Crystal; Symmetry; System; Method; Result
Cu2TeBr2; Pmmm; -; LDA; V/N 27.3 A^3/atom
TiTa2NbC4; R3m; under biaxial strain of +2% in the (0001) plane, other dimensions fixed; rev-vdW-DF2; DOS within ~0.2 eV of EF 0.328 states/eV per atom